Formula  Space group  Case  Functional  Remark  Result
formation of PtH(SH)Cl₂(CO)₂ from PtCl₂(CO)₂ and H₂S by gas-phase oxidative addition  -  -  ωB97M-V//ωB97X-D3(BJ)  -  ratio of the Eckart tunneling-corrected to the uncorrected rate constant for the highest TS at 100 °C 1.6; ratio of the Eckart tunneling-corrected to the uncorrected rate constant for the highest TS at 200 °C 1.3; ratio of the Eckart tunneling-corrected to the uncorrected rate constant for the highest TS at 300 °C 1.2; ratio of the Eckart tunneling-corrected to the uncorrected rate constant for the highest TS at 400 °C 1.1
alpha-AlF₃ (011̄2), 6-fold coordinated site  -  reaction Al* + 3 F* + NMe3(g) → Al vacancy + AlF3(NMe3)(g) at a top Al atom (originally bonded to 6 F), cell area 1.92 nm²  r2SCAN+rVV10  not checked against measurements  energy of the overall reaction per atom removed 3.63 eV
niobium  Im3̄m  freestanding (110) thin film (t = 0.7 nm), 3 layers of atoms, upper face decorated with ordered oxygen adatoms at an areal density of 6.4 nm⁻²  PBEsol on rescaled r2SCAN geometries  not checked against measurements  E_ads per O atom (vs. ½ O₂, negative = exothermic, ZPE excluded) -4.59 eV
θ-Al2O3  C2/m  N on O's site next to a vacancy of O, charge 0, spin 1/2, on the O site with 3 Al at a mean 1.83 Å and the O site with 4 Al at a mean 1.93 Å, about Cs symmetry, nucleus: O with 4 Al at 1.78 to 1.99 Å, 1.78 Å from the atom with the most spin  HSE06 hybrid DFT  this charge is never the stable one  isotropic ¹⁷O HFCC -20.6 MHz; ¹⁷O dipolar hyperfine coupling T (A∥ = a_iso + 2T) -3.64 MHz; ¹⁷O quadrupolar coupling constant CQ -1.07 MHz; EFG asymmetry parameter η 0.21; spin density integrated over the atom's Voronoi cell 0.021 electrons; net s-electron spin within the atom's projector augmented-wave sphere 0.002 electrons
titanium carbide  Fm3̄m  Inᵢ defect  PBEsol on r2SCAN geometries  not checked against measurements; it pushes an atom of C off its site  heat of solution of In from bulk indium 8.71 eV
cubic indium(III) oxide  -  Al_In–N_O, charge +2, C1 symmetry, local vibrational mode: the highest of 3 found about its light atoms, mainly a stretch of O-N  RPBE at r2SCAN's lattice  its lab check passed, but had no case like this  harmonic wavenumber ν̃ 1007 cm-1
ferroelectric LiNbO3  R3c  vanadium (V, which isn't a vacancy) on Nb's site  DD-RSH-CAM  this method missed its lab check on levels  emission FWHM at room temperature for hole capture in charge state -1 0.84 eV
Al on Si's site with added H near the interface of nitrided SiO2 on the polar faces of 4H-SiC  -  interface 1, nitrided SiO₂ against the Si face ((0001)) of 4H-SiC, 0.5 Å into the 4H-SiC  HSE06 hybrid DFT  one site in one model; a metastable level; this method missed its lab check  -1/-2 CTL referenced to the 4H-SiC VBM 1.73 eV
ferroelectric orthorhombic hafnia  -  Mg_Hf–Si_Hf, charge -1, spin 1/2, about C1 symmetry, nucleus: Hf with 7 O at 2.05 to 2.32 Å, 3.45 Å from the atom with the most spin  DD-PBE0 on HSE06 geometries  this charge is never the stable one; the electron may be partly the host's own; the isotropic part lacks core polarization  A_iso(¹⁷⁷Hf) -5.69 MHz; ¹⁷⁷Hf anisotropic hyperfine parameter b (A∥ = a + 2b) 0.16 MHz
Be-doped wurtzite ZnO with Be on 8.33% of cation sites  -  (0001) film, equibiaxial strain +3%, one SQS realization, cell contents Zn₄₄Be₄O₄₈  DFT-LDA  not checked against measurements  piezoelectrically stiffened longitudinal sound velocity along the c axis 6.23 km/s
O_N at a two-Si-backed N dangling-bond site near the interface of Si₃N₄ with the polar faces of GaN  -  2.5 Å deep in a-Si₃N₄ on N-face GaN (0001̄), interface 2  r2SCAN meta-GGA  one site in one model; shallow levels aren't counted; its depth differs with its charge  defect charge q stable over the whole GaN bandgap 0.00 e
bare (111)-oriented copper surface  -  Cl atom (bonded to W, and to Cu of the surface; one of 2 alike) of intact adsorbed WCl5, θ = 1.14 nm⁻²  r2SCAN ΔSCF on r2SCAN+rVV10 geometries  its lab check passed, but had no case like this; may be in another magnetic state  binding energy of the Cl 2p3/2 photoemission line (zero at the Fermi level, calibrated using one measured line) 197.75 eV